DFT results

| Formula | System | Method | Remark | Result |
|---|---|---|---|---|
| Ti_Hf near the a-HfO2/a-SiO2 interface | at a depth of 0.4 Å in amorphous HfO2 from interface 2, 7-fold coordinated by O | TASK | one site in one model; a metastable level in HSE06; includes a wider rearrangement of the stack; not converged with the cell's size; the same calculation in HSE06 missed its lab check | (-2/-3) charge transition level above the VBM of amorphous HfO2 4.14 eV |
| interstitial H near the interface of amorphous HfO2 on amorphous Al2O3 | 0.3 Å into the amorphous Al2O3 from interface 2, bonded to 1 O at charge +1, bonded to 2 Hf at charge -1 | r2SCAN | one site in one model; not converged with the cell's size; its depth differs with its charge; the same calculation in HSE06 missed its lab check | (+1/-1) charge transition level above the VBM of amorphous HfO2 2.46 eV |
| interstitial-type H defect near the boundary of non-crystalline HfO2 on non-crystalline InGa3Zn2O8 | 6.0 Å from interface 2 in a-HfO2, bonded to 1 O for q = +1 and to 2 Hf for q = -1 | HSE06 | one site in one model; one charge is only metastable; not converged with the cell's size; this method missed its lab check | (+1/-1) charge transition level above the VBM of amorphous HfO2 3.56 eV; (+1/-1) charge transition level below the CBM of amorphous HfO2 1.99 eV |
| V_O defect in the interface region of HfO2 on Si(001) | 2.7 Å inside amorphous HfO2 from interface 1 between HfO2 and the upper (001) surface of Si, 3-fold Hf-coordinated site | HSE06 | one site in one model; one charge is only metastable; a nearby site is lower; a lower state of another sort isn't counted; not converged with the cell's size; a lower structure may be missing; this method missed its lab check | (+2/0) charge transition level above the VBM of amorphous HfO2 3.72 eV; (+2/0) charge transition level below the CBM of amorphous HfO2 1.83 eV |